monoclinic At2Br5Cl (#8)
functional: rVV10
atomic volume: 34.5 Å^3/atom

BaLaAgS3 (P21/m)
functional: MACE-MPA-0 (machine-learned potential)
atomic volume: 25.8 Å^3/atom

orthorhombic In2TeMoO8 (#65)
functional: PBEsol
atomic volume: 12.5 Å^3/atom

orthorhombic Ag2GeSSe2 (#36)
functional: r2SCAN+rVV10
atomic volume: 23.9 Å^3/atom